| crystal | space group | functional | result |
|---|---|---|---|
| BaTm2ZnO5 | Pnma | r2SCAN | high-frequency relative permittivity 4.18; vibrational part of the static dielectric constant 13.9; refractive index 2.04; birefringence 0.017; R (below Eg) 0.118; electronic polarizability αe 14.7 Å³ per formula unit |
| wurtzite magnesium telluride | - | r2SCAN+rVV10 | mass-specific heat capacity at 300 K 0.309 J g⁻¹ K⁻¹ |